Calculated properties

surface reaction CH3CH2I(ads) → C2H5(ads) + I(ads) on Rh(111) precovered with 1.9 ethylcyclopentadienyl groups per nm², 1.57 nm² of surface per periodic cell by RPBE//rev-vdW-DF2 (remark: the clean surface's cell may differ in width) -> transition-state destabilisation relative to the clean surface, both energies referenced to the gas (positive = less stable) 0.04 eV
reaction MoCp(CO)2(NO)* → MoCp(CO)2* + NO* on Mo(321) precovered with 10.8 NH per nm², 1.67 nm² of surface per periodic cell by RPBE//rev-vdW-DF2 (remark: the barrier may be far too high, as the path may not begin at the reactant's lowest pose; only an estimate, as no saddle converged; it binds differently on the clean surface; the clean surface's value is doubtful) -> transition-state destabilisation relative to the clean surface, both energies referenced to the gas (positive = less stable) 5.20 eV
loss of one H atom from adsorbed CH3CH2I to the Ru(0001) surface, leaving CH2CH2I* and H*, at a CO precoverage of 9.8 per nm², 1.02 nm² of surface per periodic cell by optB88-vdW//rev-vdW-DF2 (remark: the same calculation in rev-vdW-DF2 missed its lab check on clean surfaces' barriers; only an estimate, as no saddle converged; the clean surface's value is doubtful; further bonds break past the saddle) -> transition-state destabilisation relative to the clean surface, both energies referenced to the gas (positive = less stable) 1.20 eV
decomposition of Co(CH2CHCH2)(CO)3* to Co(CH2CHCH)(CO)3* + H* over silicon-terminated CoSi2(111) with preadsorbed cobalt (6.1 atoms/nm²), 1.49 nm² of surface per periodic cell by rev-vdW-DF2 (remark: this method missed its lab check on clean surfaces' barriers; it binds differently on the clean surface; further bonds break past the saddle) -> transition-state destabilisation relative to the clean surface, both energies referenced to the gas (positive = less stable) -0.91 eV